{"compound": "CaYb(CN2)Cl2", "space_group": "Cm", "method": "r²SCAN", "computed smallest direct gap [eV]": 1.17, "computed band gap including spin-orbit coupling [eV]": 0.67}